Q: What does LDA+U give for Rb2NiF6 in Fm-3m (on the lattice of Cs2NiF6)?
A: The calculated VBM–CBM gap is 2.23 eV.

Q: What does LDA give for Ag3In3SnSb in Pm?
A: The calculated VBM–CBM gap is 0.00 eV.